formula  space group  case  method  remark  result
a-In–Ga–Zn–O with cation ratio In:Ga:Zn = 3:1:1  -  O atom (bonded to 3 In and 1 Zn; 2.89 Å from the defect) at an O vacancy holding two H (charge +2; as one H on metal and a hydroxyl; the missing O was bonded to 3 In and 1 Ga; nearest metals Ga at 1.7 Å, In at 2.3 Å, In at 2.6 Å, In at 2.9 Å and In at 3.3 Å)  LAK on r²SCAN geometries  such values missed their lab check; a learned potential made the glass  ¹⁷O quadrupole coupling constant (C_Q) 2.01 MHz
lanthanum rhodium arsenide LaRhAs  I4_1md, #109  crystal structure from r2SCAN  r²SCAN + spin-orbit coupling + Boltzmann transport with a constant relaxation time  the same calculation in r2SCAN missed its lab check on Hall coefficients for a constant mean free path; a component's sign depends on the scattering that is assumed  ordinary Hall coefficient for B ∥ a and ω_cτ ≪ 1 at 295 K (R_H < 0 for electrons) 3.62 ×10⁻¹⁰ m³/C; ordinary part of the weak-field Hall coefficient at 295 K for H//c (R_H < 0 if electron-like) -0.812 ×10⁻¹⁰ m³/C; ordinary Hall coefficient R_0 in the weak-field limit at 295 K, averaged over directions (negative for electron-like carriers) 2.14 ×10⁻¹⁰ m³/C
niobium nickel phosphide NbNiP2  Pnma, #62  at the r2SCAN equilibrium geometry, lattice constants ordered b < a < c  DFT-PBEsol  -  G/A (ballistic) across (001) 0.259 ×10¹⁵ S/m²; G/A (ballistic) across (100) 0.311 ×10¹⁵ S/m²; G/A (ballistic) across (010) 0.297 ×10¹⁵ S/m²; G/A (ballistic) across (110) 0.312 ×10¹⁵ S/m²; G/A (ballistic) across (101) 0.312 ×10¹⁵ S/m²; G/A (ballistic) across (011) 0.294 ×10¹⁵ S/m²
wurtzite-type Al0.75Sc0.25N containing 4.17 at.% substitutional arsenic on an anion basis  -  fully relaxed Al36Sc12N46As2 supercell, one special quasi-random structure  DFT-HSE06  -  longitudinal acoustic velocity along c (open circuit) 9.33 km s⁻¹
rock salt ZnO with Li on 8.33% of the cation sites and Ga on 8.33% of the cation sites  -  stress-free, one quasi-random Zn40Li4Ga4O48 cell  r²SCAN+rVV10  -  effective number of nearest neighbors of Zn 5.9; average bond length of Zn 2.119 Å; effective number of nearest neighbors of Ga 6.0; average bond length of Ga 2.009 Å; effective number of nearest neighbors of Li 5.9; average bond length of Li 2.163 Å
[RhCl(CO)2]2 + H2O thermal ALD of Rh on an Rh(211) substrate  -  doses: 10 Pa for 2 s then 100 Pa for 10 s, with 5 s purges  a mean-field microkinetic model on r²SCAN+rVV10//rev-vdW-DF2 (worse than guessing on published processes)  this model missed its lab check; every site acts as a step edge in the model; the model has no sink for the precursor's carbon, so any that stays limits growth; the slab's lower magnetic state isn't used; near this end, growth may be false, as it's under a layer whose volatility is assumed  lower limit of the ALD temperature window (scanned from 50 to 400 °C) 175 °C
CCO adsorbed on the Ru(10-15) surface  -  -  RPBE//rev-vdW-DF2  the same calculation in rev-vdW-DF2 missed its lab check  reaction energy to form it from the gases CH4, H2O and H2 3.03 eV
beta-Si3N4  -  interstitial Sb (Sb_i) diffusion, path: the lowest for long-range travel along one line, charge +1  DFT-r2SCAN  not checked against measurements  ΔP_min, lowest principal value of the transition-state elastic dipole tensor less the orientational average of the ground-state one (P > 0 for expansion) -1.2 eV; middle principal value of the elastic dipole difference between the transition state and the orientational average of the ground state, positive for expansion 0.4 eV; max. principal value of the migration dipole tensor, transition state minus orientational average of the ground state (> 0 for expansion) 0.4 eV
[Al(NH2OH)(OH)(H2O)4]²⁺ complex in water  -  octahedral, singlet, ligand bound by 1 O on N, protonated at amine N; ligand, in any protonation state: hydroxylamine  B3LYP-D4/C-PCM with no outer waters  -  maximum harmonic frequency ω_max 3857 cm⁻¹
Cu (111), bare  -  reaction HfCp(NMe2)3 → Hf(C5H5)(NMe2)2* + NMe2* (HfCp(NMe2)3 = (cyclopentadienyl)tris(dimethylamido)hafnium) at a full inhibitor layer of pyrrole (bound by pyrrole → C4H4N* + ½ H2; 4.0 per nm²), slab cell with a surface area of 1.48 nm²  rev-vdW-DF2//r²SCAN+rVV10  not checked against measurements; a product has no bond to the surface, and might desorb; the inhibitors move aside, over an unknown barrier  ΔE_r for forming the adsorbed products from the non-interacting reactants -0.57 eV
clean GaAs(001) with the β2(2×4) reconstruction  -  reaction H2S(g) → SH* + H* (dissociative adsorption) at the two atoms of one dimer (bare As and bare As), top-dimer site, 2.55 nm² simulation cell  RPBE//r²SCAN+rVV10  not checked against measurements; the adsorbed state is at another site  precursor-state adsorption energy before reaction (negative = bound) -0.20 eV
bilayer of α-In2Se3-type In2S3 (fourfold side down) on α-In2Se3-type In2S3 (fourfold side up) sliding from AcBbA BcCaB to AcBbA CaAbC stacking  -  sites labeled bottom to top, uppercase for anions and lowercase for cations  optB86b-vdW  the same calculation in r2SCAN+rVV10 missed its lab check; a layer's own planes slip at some shifts, so it may keep its form only by symmetry; sensitive to the choice of valence shells  Frenkel–Kontorova width of a shear-type domain wall 3.54 nm